Ga_Al defect near the Al₂O₃/In₀.₅Ga₀.₅As(001) interface with cation termination, 1.6 Å into the amorphous Al2O3 from interface 2, the lower cation-terminated (001) face of In0.5Ga0.5As against Al2O3, at a site bonded to 4 O / HSE06 (remark: one site in one model; shallow levels aren't counted; includes a wider rearrangement of the stack) / lowest-energy charge state over the entire In₀.₅Ga₀.₅As bandgap: 0.00 e